Calculated properties

BLYP+D3(BJ) gives neutral antisite copper on the phosphorus sublattice (CuP) in orthorhombic CuK2P [#63] (32-atom supercell, elemental reference states) (remark: doubtful: it includes the strain energy of another functional's geometry) a defect formation enthalpy ΔH_f of 4.0 eV.
rMS-RPBEl gives trigonal AlLa2Pd6 [#164] (remark: doubtful: it includes the strain energy of another functional's geometry) a ΔH_f of -0.9 eV per atom.
LDA gives the (001) surface plane of monoclinic Ge2Si [#10] (H-terminated 9.7 Å slab) an electron affinity χ of 3.7 eV.
HSE06 gives the (010) surface plane of monoclinic Au2Ca3Sr4 [#12] (slab thickness = 8.3 Å) (remark: doubtful: it includes the strain energy of another functional's geometry) a surface energy per unit area of 0.4 J/m^2.
HSE06 gives a niobium atom occupying a zirconium lattice site (NbZr) in tetragonal GaSb3Zr2 [#115] (sublattice concentration 1/8) (remark: doubtful: it includes the strain energy of another functional's geometry) an energy of substitution of 1.0 eV.
r²SCAN+SOC gives a neutral gold monovacancy (VAu) in cubic AgAuCa2 [#225] (32-atom supercell, elemental reference states) a defect formation enthalpy ΔH_f of 1.8 eV.
HSE06 predicts that the (001) surface plane of scheelite-type F4SrZn (slab thickness = 11.6 Å) has a surface energy per unit area of 0.4 J/m^2.
PBEsol predicts that an aluminum atom occupying a hafnium lattice site (AlHf) in rocksalt hafnium carbide [#225] (sublattice concentration 1/16) has a D(E) averaged from about 0.4 eV below to about 0.4 eV above E_F of 0.191 states/eV per atom.